First-principles data

crystal  space group  method  average volume per atom [Å³/atom]
Be₆SeS₅  P31m  LDA  15.5